gas-phase dissociative ionization e⁻ + VO(OiPr)2 → VO(OiPr)⁺ + OiPr + 2 e⁻ / PBE0-D3(BJ)//ωB97X-D3(BJ) (remark: not checked against measurements) / Eth (thermochemical, 0 K): 11.77 eV
GaH⁺ + PH3 + 2e⁻ channel in electron ionization of gas-phase GaH(PH3) / PBE0-D3(BJ)//ωB97X-D3(BJ) (remark: not checked against measurements) / Eth (thermochemical, 0 K): 8.67 eV
the gas-phase ion-pair formation e⁻ + Si(NMe2) → Si⁺ + NMe2⁻ + e⁻ / B2GP-PLYP-D3(BJ)//ωB97X-D3(BJ) (remark: not checked against measurements) / Eth (thermochemical, 0 K): 11.47 eV
the gas-phase dissociative ionization e⁻ + Hf(OEt)2 → Hf(OEt)⁺ + OEt + 2 e⁻ / PBE0-D3(BJ)//ωB97X-D3(BJ) (remark: not checked against measurements; a structure keeps a stray imaginary mode) / Eth (thermochemical, 0 K): 11.00 eV
dissociative electron attachment to gas-phase AlH2(NiPr2) producing AlH2⁻ and NiPr2 / ωB97M-V//ωB97X-D3(BJ) (remark: not checked against measurements) / Eth (thermochemical, 0 K): 2.94 eV
process CFClI(g) + e⁻ → CFCl(g) + I⁺(g) + 2e⁻ / CCSD(T)//ωB97X-D3(BJ) (remark: not checked against measurements) / Eth (thermochemical, 0 K): 11.40 eV
gas-phase ion-pair formation e⁻ + RhCp(CO)(CNMe) → RhCp(CO)⁺ + CNMe⁻ (as loosely held pieces) + e⁻, CNMe: methyl isocyanide / r²SCAN-D4//ωB97X-D3(BJ) (remark: not checked against measurements) / Eth (thermochemical, 0 K): 9.50 eV
gas-phase formation of a rearranged OCH3⁺ ion via e⁻ + CF3OCH3 → CF3 + OCH3⁺ + 2e⁻, parent molecule: methyl trifluoromethyl ether / PBE0-D3(BJ)//ωB97X-D3(BJ) / Eth (thermochemical, 0 K): 11.57 eV
gas-phase dissociative electron attachment e⁻ + SiF2(SMe) → SiF2 + SMe⁻ / B2GP-PLYP-D3(BJ)//ωB97X-D3(BJ) (remark: not checked against measurements) / Eth (thermochemical, 0 K): -0.07 eV
the gas-phase ion-pair formation e⁻ + TaCl4(OSiMe3) → TaCl3(OSiMe3)⁺ + Cl⁻ + e⁻ / PBE0-D3(BJ)//ωB97X-D3(BJ) (remark: not checked against measurements) / Eth (thermochemical, 0 K): 6.57 eV
electron-impact cracking of WOS2 gas to WS2⁺ + O + 2e⁻ / ωB97M-V//ωB97X-D3(BJ) (remark: not checked against measurements) / Eth (thermochemical, 0 K): 14.47 eV
gas-phase ion-pair formation e⁻ + Te(SiMe3)Cl → Te(SiMe3)⁺ + Cl⁻ + e⁻ / PBE0-D3(BJ)//ωB97X-D3(BJ) (remark: not checked against measurements) / Eth (thermochemical, 0 K): 6.99 eV
process C2H2(g) + e⁻ → C2H(g) + H⁺(g) + 2e⁻, parent molecule: acetylene / ωB97M-V//ωB97X-D3(BJ) / Eth (thermochemical, 0 K): 19.27 eV
gas-phase dissociative ionization e⁻ + borazine → H5B3N3⁺ (SMILES [B]1NBNBN1) + H + 2 e⁻ / B2GP-PLYP-D3(BJ)//ωB97X-D3(BJ) (remark: not checked against measurements) / Eth (thermochemical, 0 K): 11.22 eV
gas-phase dissociative ionization e⁻ + WO2(OH)(OtBu) → WO2(OtBu)⁺ + OH + 2 e⁻ / ωB97M-V//ωB97X-D3(BJ) (remark: not checked against measurements) / Eth (thermochemical, 0 K): 13.62 eV
gas-phase DEA channel YCl3(OH2) + e⁻ → YCl2(OH2)⁻ (as loosely bound fragments) + Cl / CCSD(T)//ωB97X-D3(BJ) (remark: not checked against measurements) / Eth (thermochemical, 0 K): 4.57 eV
gas-phase dissociative electron attachment e⁻ + Ti(MeCp)F3 → TiF3 + MeCp⁻ / ωB97M-V//ωB97X-D3(BJ) (remark: not checked against measurements) / Eth (thermochemical, 0 K): 1.40 eV
gas-phase dissociative ionization e⁻ + GeMeCl3 → GeMeCl2 + Cl⁺ + 2 e⁻ / ωB97M-V//ωB97X-D3(BJ) (remark: not checked against measurements) / Eth (thermochemical, 0 K): 17.00 eV
gas-phase ion-pair formation e⁻ + GeMeCl3 → GeCl3⁻ + CH3⁺ + e⁻ / ωB97M-V//ωB97X-D3(BJ) (remark: not checked against measurements) / Eth (thermochemical, 0 K): 9.21 eV
IrI(CO)⁺ + CO + 2e⁻ channel in electron ionization of gas-phase IrI(CO)2 / PBE0-D3(BJ)//ωB97X-D3(BJ) (remark: not checked against measurements) / Eth (thermochemical, 0 K): 11.30 eV
CrO2Br + Br⁻ channel of DEA to gaseous CrO2Br2 / ωB97M-V//ωB97X-D3(BJ) (remark: not checked against measurements; unsure, as CCSD(T) disagrees; the double hybrid and the other functionals disagree) / Eth (thermochemical, 0 K): -1.14 eV
the gas-phase dissociative electron attachment e⁻ + CF2CFCF2 → C2F3 + CF2⁻, parent molecule: pentafluoroallyl radical / r²SCAN-D4//ωB97X-D3(BJ) (remark: not checked against measurements) / Eth (thermochemical, 0 K): 3.10 eV
CHF2⁺ + CH2F + 2e⁻ channel in electron ionization of gas-phase CH2FCHF2, parent molecule: 1,1,2-trifluoroethane / B2GP-PLYP-D3(BJ)//ωB97X-D3(BJ) (remark: this method's mean absolute error is over its lab check's limit) / Eth (thermochemical, 0 K): 12.59 eV
the gas-phase dissociative ionization e⁻ + Rh(dmae)2 → Rh(dmae)⁺ + dmae + 2 e⁻, dmae: 2-dimethylaminoethoxo / PBE0-D3(BJ)//ωB97X-D3(BJ) (remark: not checked against measurements) / Eth (thermochemical, 0 K): 10.81 eV